Simulation summary

Formula & Case & Theory & Remark & Result \\
\hline
t-ZrO2 (110) slab in vacuum (P42/nmc, 6 cation layers) & H2O adsorbed on both surfaces at 4 per 26 Å² each, indexed to lattice parameters 3.6, 3.6 and 5.2 Å & one-shot HSE06 on r2SCAN+rVV10 orbitals and geometries & not checked against measurements; some molecules are loosely bound and turn easily; sensitive to the arrangement of H; the k-mesh can miss a band edge & ionization energy averaged over both surfaces 7.33 eV; χ (mean of both faces) 1.44 eV; calculated E_gap (counting any surface states) 5.89 eV \\
unsupported 2-cation-layer (001) slab cleaved from ferroelectric o-Hf0.5Zr0.5O2 (Pca21) & [001] polar axis, Hf and Zr on alternating atomic planes, H2O adsorbed on both surfaces at 2 per 26 Å² each & one-shot HSE06 on r2SCAN+rVV10 orbitals and geometries & this method missed its lab check; it may have no barrier to the lower form; sensitive to the arrangement of H; only metastable; the k-mesh can miss a band edge & ionization energy from the bulk VBM at the positive polar surface 6.35 eV; ionization energy from the bulk VBM at the negative polar surface 6.68 eV \\
unsupported 8-cation-layer (011) slab cleaved from ferroelectric o-HfO2 (Pca21) & polar axis c, positive face has 1 O swapped out for N and negative face gains an equal number of H⁺ per 37 Å² cell & HSE06 on r2SCAN+rVV10 geometries & this method missed its lab check; sensitive to the arrangement of H; the k-mesh can miss a band edge & ionization energy from the bulk VBM at the positive polar surface 7.17 eV; ionization energy from the bulk VBM at the negative polar surface 6.82 eV \\